Calculated properties

| formula | symmetry | system | method | remark | result |
|---|---|---|---|---|---|
| NiGaP | F-43m | on the lattice of NiAlP | HSE | - | theoretical VBM–CBM gap 0.00 eV |
| trigonal Al10TiW | P312 | - | PET-OMat-S (machine-learned potential) | - | bulk modulus B0 106 GPa |
| orthorhombic Pd8CuCo | Cmmm | at 9 GPa | vdW-DF | - | electronic DOS in a window of about ±0.2 eV centered on the Fermi energy 1.518 states/eV per atom; spin polarisation near the Fermi level -38.59 %; maximum atom-resolved spin moment 2.021 Bohr magnetons |
| trigonal AuMgNaF6 | P312 | - | HSE | - | ΔHf -2.08 eV/atom |
| trigonal Zn3Cd2 | P-3m1 | in the unit cell of Au2Zn3 | r²SCAN+SOC | - | electronic DOS in a window of about ±0.2 eV centered on the Fermi energy 0.229 states/eV per atom |
| tetragonal SnRhSr | P4/nmm | - | r²SCAN | without LO-TO splitting | highest phonon wavenumber at q = 0 (without LO–TO splitting) 187 cm-1 |
| cubic PtNbTi2 | Fm-3m | - | r²SCAN | - | electronic DOS in a window of about ±0.2 eV centered on the Fermi energy 1.023 states/eV per atom; mean Fermi velocity ⟨vF⟩ 2.797 10⁵ m/s; Drude plasma energy ħω_p averaged over directions 4.497 eV; bulk resistivity × MFP, directional mean 9.487 10⁻¹⁶ Ω m² |
| tetragonal Zn2Ba2AsSbF2 | P4mm | - | HSE | - | volume per atom 23.0 Å³/atom |